DFT results

[rev-vdW-DF2] van der Waals stack of 3 MoSe2 monolayers in AbA/BcB/AbA registry, sites lettered from the bottom, anions in capitals (remark: not checked against measurements): a (fixed at the monolayer value) = 3.294 Å, Eb per interface = 22.58 meV/Å^2, ΔV (top vacuum − bottom vacuum) = 0.0 mV, out-of-plane 2D polarisation (positive upwards) = 0.000 pC/m
[optB86b-vdW] 5-layer stack of WS2 in AbA BcB AbA BaB CbC stacking, sites lettered from the bottom, anions in capitals (remark: not checked against measurements): a (fixed at the monolayer value) = 3.168 Å, Eb per interface = 25.18 meV/Å^2, ΔV (top vacuum − bottom vacuum) = 57.7 mV, out-of-plane 2D polarisation (positive upwards) = 0.511 pC/m
[optB86b-vdW] a 5-layer stack of BN in Ab Ba Cb Ba Ab stacking, sites lettered from the bottom, anions in capitals (remark: not checked against measurements): a (fixed at the monolayer value) = 2.510 Å, Eb per interface = 25.44 meV/Å^2, ΔV (top vacuum − bottom vacuum) = 0.0 mV, out-of-plane 2D polarisation (positive upwards) = 0.000 pC/m
[r²SCAN+rVV10] 5-layer stack of WSe2 in AbA BcB CbC BcB CbC stacking, sites lettered from the bottom, anions in capitals: a (fixed at the monolayer value) = 3.303 Å
[LDA] stack of two identically oriented MoS2 monolayers gliding from the AbA BcB to the AbA CaC arrangement, under a vertical pressure of 1 GPa, sites lettered from the bottom, anions in capitals (remark: not checked against measurements): a (fixed at the monolayer value) = 3.120 Å, shift in the vacuum electrostatic potential step, Δ(V_above − V_below) = 202.8 mV, switchable 2D polarization (half the absolute change in out-of-plane dipole moment per unit area) = 0.898 pC/m, sliding activation barrier Ea = 27.00 meV per unit cell, energy barrier per unit area for interlayer sliding = 3.202 meV/Å^2, maximum lateral force per unit area during interlayer sliding = 905 MPa
[LDA] 4-layer stack of H-MoTe2 in AbA BaB AbA BaB stacking, sites lettered from the bottom, anions in capitals (remark: not checked against measurements): a (fixed at the monolayer value) = 3.465 Å, ΔV (top vacuum − bottom vacuum) = 0.0 mV, out-of-plane 2D polarisation (positive upwards) = 0.000 pC/m
[optB86b-vdW] a stack of WSe2, MoSe2 and WSe2 (bottom to top) in AbA BcB CbC stacking, sites lettered from the bottom, anions in capitals, strained to a common lattice (remark: not checked against measurements): unit cell length a = 3.295 Å, Eb per interface = 25.17 meV/Å^2, ΔV (top vacuum − bottom vacuum) = -52.3 mV, out-of-plane 2D polarisation (positive upwards) = -0.463 pC/m
[optB86b-vdW] 4-layer stack of InSe in AbbA CaaC BccB CbbC stacking, sites lettered from the bottom, anions in capitals (remark: not checked against measurements): a (fixed at the monolayer value) = 4.022 Å, Eb per interface = 18.72 meV/Å^2, ΔV (top vacuum − bottom vacuum) = 12.2 mV, out-of-plane 2D polarisation (positive upwards) = 0.108 pC/m
[r²SCAN+rVV10] bilayer of α-In2Se3 (fourfold side down) on α-In2Se3 (fourfold side up) sliding from AcBbA BaAcB to AcBbA CbBaC stacking, sites lettered from the bottom, anions in capitals (remark: not checked against measurements): a (fixed at the monolayer value) = 4.028 Å, magnitude of the electrostatic potential step across a lone α-In2Se3 layer on this lattice = 1.364 V, interlayer binding energy (in AcBbA CbBaC stacking) = 15.10 meV/Å², peak interlayer shear stress (out of AcBbA CbBaC stacking) = 321 MPa